DFT results

formula & symmetry & system & functional & remark & result \\
\hline
zinc silicate & R3̄, No. 148 & Co_Zn center & r2SCAN, against HSE06's band edges & - & donor CTL below the CB minimum 3.04 eV; depth of the deepest cobalt defect level 1.79 eV \\
LiAlTe2 & I-42d & Sb on Te's site & r2SCAN+rVV10, against HSE06's band edges & - & donor CTL below the CB minimum 2.60 eV; acceptor charge transition level referenced to the VBM 1.27 eV; deepest defect level measured from the nearest band edge 1.27 eV; acceptor-related photoluminescence band maximum ħω_max 1.44 eV; classical energy barrier to non-radiative capture at the defect 1.43 eV \\
Ge₃TeSe₂ & Pnma, No. 62 & Hᵢ center & r2SCAN+rVV10, against HSE06's band edges & - & donor CTL below the CB minimum 0.39 eV; acceptor charge transition level referenced to the VBM 0.36 eV; deepest defect level measured from the nearest band edge 0.36 eV; formation energy of H_i⁺ at the VBM 1.08 eV \\
bismuth copper oxytelluride & P4/nmm, No. 129 & Hᵢ center & a hydrogen-like model (on r2SCAN's band mass) & a hydrogen-like estimate & donor CTL below the CB minimum 0.00 eV; deepest defect level measured from the nearest band edge 0.00 eV \\